DFT results

Compound; Case; Theory; Remark; Average effective coordination number of Nd; Average length of the bonds formed by neodymium [Å]; Average q_Bader(Nd) [e]; Shortest interatomic distance d(Nd–Nd) [Å]; Minimum Nd–oxygen vacancy separation [Å]; Mean Δ(bond vector) far from dopants [Å]
free-standing (-111) slab of monoclinic (P21/c) HfO2 with 6 cation layers; bare, doped with 2 Nd for Hf and 1 O vacancy per 44 Å² cell, dopants in the second cation layer; r2SCAN+rVV10; not checked against measurements; 7.1; 2.367; 2.15; 3.63; 3.45; 0.05